[harmonic transition-state theory on rev-vdW-DF2] the reaction Al(CH3)3* → Al(CH3)2* + CH3* on Al-terminated θ-CuAl2(001) precovered with 6.8 I per nm², 1.46 nm² cell (remark: this method missed its lab check on clean surfaces' barriers; the surface itself rearranges; the layer rearranges into a higher form than its reference, and a lower one may exist; any barrier to entering the layer is left out; only an estimate, as no saddle converged): log10(sr) at 300 °C, with sr the reactive sticking coefficient without blocking by the layer = -8.7
[HSE] 2H-aluminium nitride, C-Ca pair (C_N–Ca_Al), charge -1, spin 1/2, about C3v symmetry, nucleus: Al with 3 N at 1.89 to 1.90 Å and 1 C at 1.92 Å, 1.92 Å from the atom with the most spin, mean of 3 alike (remark: the isotropic part lacks core polarization): isotropic hyperfine parameter a for ²⁷Al = -32.9 MHz, ²⁷Al anisotropic hyperfine constant b (A∥ = a + 2b) = 1.16 MHz
[r²SCAN+rVV10] diamond(110) covered with H, neutral N atom on C's site, 1.07 nm² simulation cell (remark: a carrier lies partly on the slab's underside; its electronic state is in doubt; the deep dopant isn't neutral, so it depends on that reference): Bader partial charge on nitrogen in the outermost atomic layer = -1.00 e, Bader charge of the N atom in the second atomic layer = -0.92 e, N Bader charge, third atomic layer = -0.90 e, net Bader charge on the N atom, fourth atomic layer = -0.90 e, Bader atomic charge of N in the fifth atomic layer from the surface = -0.90 e
[HSE06 ΔSCF on r²SCAN geometries] amorphous InZnO_x (In/Zn = 1/2), Zn atom (neighbours O at 1.94, 1.94 and 1.98 Å; H at 1.81 Å; nearest metal Zn at 2.73 Å; 1.81 Å from the defect) at an O vacancy holding one H (charge +1; as H on metal; the missing O was bonded to 4 Zn; nearest metals Zn at 1.9 Å, Zn at 1.9 Å, Zn at 2.0 Å, Zn at 2.5 Å and Zn at 3.5 Å) (remark: not checked against measurements; a learned potential made the glass; without the cell's charged background, about 0.2 eV higher per unit of positive charge): Zn 2p chemical shift in binding energy, referenced to the average of all Zn sites in the defect-free film = 0.49 eV
[PBE0-D3(BJ)//ωB97X-D3(BJ)] gas-phase ion-pair formation e⁻ + NbCl5(PMe3) → NbCl5⁻ + PMe3⁺ + e⁻ (remark: not checked against measurements): thermochemical onset at 0 K = 5.82 eV
[PBEsol ΔSCF on r²SCAN+rVV10 geometries] bare Si0.5Ge0.5(100), with buckled dimers (p(2×2)), F atom (in F5W; bonded to W; F-W 1.86 Å) of reacted WF6 (split into F5W (on Ge and Si) and F (on Si)), coverage 0.82 per nm² (remark: its lab check passed, but had no case like this; one random arrangement of the alloy; other products may be lower; less sure, as electrons probably drifted into a level that the hole pulls down): EB(F 1s) (adsorbate-free surface E_vac = 0, calibrated to one experimental line) = 689.53 eV
[r²SCAN] non-crystalline Ga2O3, O atom (bonded to 3 Ga; 2.41 Å from the defect) at an O vacancy (charge 0; the missing O was bonded to 3 Ga; nearest metals Ga at 1.4 Å, Ga at 1.8 Å, Ga at 2.2 Å, Ga at 2.8 Å and Ga at 3.0 Å) (remark: not checked against measurements; a learned potential made the glass; with the core hole its sign may differ): initial-state O 1s binding energy relative to the average for oxygen in the defect-free film = 0.35 eV, initial-state O 1s core-level binding energy shift relative to the same atom in the defect-free structure = 0.53 eV
[HSE] monoclinic ZrO2 in P21/c, Sc on Zr's site next to Ti on Zr's site, charge 0, spin 1/2, about C1 symmetry, nucleus: O with 3 Zr at 2.04 to 2.18 Å, 2.9 Å from the atom with the most spin (remark: a lower, rearranged state exists): principal component of A(¹⁷O) with the smallest absolute value = 0.55 MHz, oxygen-17 hyperfine interaction tensor eigenvalue with the middle absolute value = 0.90 MHz, principal component of A(¹⁷O) with the largest absolute value = -14.2 MHz, A_iso^core(¹⁷O) = 4.12 MHz
[HSE06 on r²SCAN geometries] amorphous 2:1:3 indium-gallium-zinc oxide, Ga atom (bonded to 4 O; 2.63 Å from the defect) at interstitial H (charge -1; as a hydroxyl; nearest metals Ga at 2.3 Å, Zn at 2.6 Å, Ga at 2.6 Å, In at 2.8 Å and In at 2.8 Å) (remark: such values missed their lab check; a learned potential made the glass; metals trap two of the electrons, and in HSE06 such forms are almost never as stable as charge +1; includes a lasting rearrangement of the glass): ⁷¹Ga quadrupolar coupling constant C_Q = 9.7 MHz
[harmonic transition-state theory on RPBE//rev-vdW-DF2] bond scission in MoOBr3* yielding MoBr3* + O* on hexagonal MoSi2(10-11) terminated by Si atoms (remark: the surface itself rearranges; further bonds break past the saddle): log₁₀ of the forward rate constant kf (s⁻¹) at 200 °C = 6.9, log₁₀ of the forward rate constant kf (s⁻¹) at 300 °C = 8.0, log₁₀ of the forward rate constant kf (s⁻¹) at 400 °C = 8.7, 300 °C reverse rate constant per site at unit coverages, log10(k/s⁻¹) = 5.7
[r²SCAN] AlSc in #221, argon trapped by the scandium vacancy, argon with 8 Al and 6 Sc in its coordination shell (remark: not checked against measurements): ZPE-uncorrected E_bind(Ar_i–vacancy) with attraction taken as positive = 3.74 eV, Eb of interstitial Ar to the vacancy (with ZPE, Eb > 0 for attraction) = 3.76 eV
[r²SCAN+rVV10] Li+P co-substituted GaN in the zinc blende structure (cation site fractions: Li 12.5%, P 12.5%), fully relaxed, single Ga36Li6P6N48 SQS (remark: not checked against measurements): relative energy (wurtzite phase = 0) = -88.3 meV per formula unit